| crystal | symmetry | case | theory | Seebeck coefficient with 10²⁰ electrons per cm³ at 300 K, with scattering in proportion to the density of states [μV/K] | Seebeck coefficient with 10²⁰ holes per cm³ at 300 K, with scattering in proportion to the density of states [μV/K] |
|---|---|---|---|---|---|
| cubic antiperovskite Ca$_3$GeO | Pm$\bar{3}$m, no. 221 | temperature: 300, bands: hse06, doping: 20 | Boltzmann transport with scattering in proportion to the density of states (r²SCAN's bands fitted to HSE06's, with spin-orbit coupling) | -14 | 19 |
| HfMoTe2S2 | P-3m1 | temperature: 300, bands: hse06, doping: 20 | Boltzmann transport with scattering in proportion to the density of states (r²SCAN's bands fitted to HSE06's, with spin-orbit coupling) | -122 | 85 |